Simulation summary

Hf4Zr3C2N5 (Cm, monoclinic) / r2SCAN / unit-cell edge length a: 5.623 Å / lattice constant b: 3.246 Å / unit-cell parameter c: 18.61 Å
Sr2LiAg3Al2Se8 (P2, monoclinic) / PBEsol / average bond length from Ag to its 5 closest atoms: 2.804 Å / average bond length from Li to its 5 closest atoms: 2.819 Å
Mn-Fe compound MnFe2 (Fmmm, orthorhombic), (001) face, 11.9 Å thick film / WC / magnetic moment: 1.7 Bohr magnetons per atom
Ga4AlP3Sb2 (Cm), (010) surface, 8.1 Å film / PBEsol / valence band maximum below the vacuum level: 5.0 eV
NiAu (P4/nmm), (101) surface, 10.4 Å film / PBEsol / surface energy σ: 1.6 J/m²
ordered Ga0.8Al0.2As0.4Sb0.6 (Cm, monoclinic), silicon on the antimony site (SiSb) (site 3 of 3), 1 of 9 replaced / LDA / theoretical largest energy gap near the Fermi level: 0.218 eV / theoretical energy gap between occupied and unoccupied states: 0.000 eV
Au2Ag3 (Immm), (001) surface, 21.5 Å film / v2-sregTM / mean density of states in a window of roughly ±0.2 eV centred on E_F: 0.265 states/eV per atom
NbPd (P4/mmm), (110) surface, 9.8 Å film / PBEsol / workfunction: 4.3 eV
MgCd2ZnO4 (C2/m), Cu substituting for Cd, 1 in 8 / PBEsol / net spin magnetisation per cell: 1 Bohr magnetons / highest spin magnetic moment among all atomic sites: 0.567 Bohr magnetons
calcium zinc germanide CaZn3Ge2 (C2/m, monoclinic) / r²SCAN-L (remark: doubtful: it includes the strain energy of another functional's geometry) / heat of formation: -0.2 eV atom⁻¹
potassium cadmium oxide K2CdO2 (Pbcn, orthorhombic) / r²SCAN-L / theoretical E_g (direct): 1.577 eV
tungsten titanium vanadium carbide WTi2VC4 (R3m, rhombohedral), (11-20) face, 4.5 Å thick film / r2SCAN / surface energy σ: 3.5 J/m²